## CdAg2SiSe4 (I-42m), uniaxial [001] strain of -0.5%
B3LYP+SOC results
calculated direct gap E_g,dir: 1.470 eV
E(ε) − E(0): 0.066 meV per atom
uniaxial tensile stress (negative in compression): -0.160 GPa

## KBeSb (P-6m2)
HSE results
calculated direct gap E_g,dir: 1.731 eV
directional harmonic mean hole mass ⟨1/m_h*⟩⁻¹: 0.302 m0
Voigt–Reuss–Hill shear modulus: 24.12 GPa
Young's modulus (Voigt–Reuss–Hill average): 58.29 GPa
elastic tensor component C11: 102.8 GPa
elastic tensor component C12: 24.98 GPa

## KPS2 (P-3m1)
HSE results
calculated direct gap E_g,dir: 1.978 eV
median of the optical transition energies: 4.177 eV

## Ca5B3O9F (Cm)
LAK results
calculated direct gap E_g,dir: 4.808 eV